Q: What does PET-OMAD-S (machine-learned potential) give for CdMgGe<sub>2</sub>O<sub>6</sub> (space group Pmn2<sub>1</sub>)?
A: The softest optical mode frequency at q = 0 (negative if unstable) is 107.5 cm^-1.

Task: estimate the DFT-PBE result for antifluorite PbMg<sub>2</sub> ((001) plane strained biaxially by -0.75%).
Answer: softest optical mode frequency at q = 0 (negative if unstable) 167.0 cm^-1

Q: What does GFN1-xTB (tight binding) give for Mo2SSe3 (space group P-3m1) (remark: doubtful: it relaxed to a cell whose proportions differ from the given one's by over 8%)?
A: The softest optical mode frequency at q = 0 (negative if unstable) is 12.84 cm^-1.

Q: What does PBE+D4 give for Al<sub>4</sub>Sb<sub>3</sub>Bi (space group P-4m2)?
A: The softest optical mode frequency at q = 0 (negative if unstable) is 43.79 cm^-1.

Task: estimate the MACE-MPA-0 (machine-learned potential) result for Cu2RhPt (space group P3m1).
Answer: softest optical mode frequency at q = 0 (negative if unstable) 33.11 cm^-1

Q: What does DFT-PBE give for AlGaInN<sub>3</sub> (space group P3m1)?
A: The softest optical mode frequency at q = 0 (negative if unstable) is 88.05 cm^-1.

Q: What does DFT-PBEsol give for InScYN<sub>3</sub> (space group Imm2)?
A: The softest optical mode frequency at q = 0 (negative if unstable) is 119.9 cm^-1, the direction-averaged optical dielectric constant is 9.543 and the n<sub>∞</sub> (orientational average) is 3.089.

Q: What does Vashishta (force field) give for high quartz (SiO<sub>2</sub>) (+3% (10-10) biaxial strain, out-of-plane dimension fixed)?
A: The softest optical mode frequency at q = 0 (negative if unstable) is -71.54 cm^-1.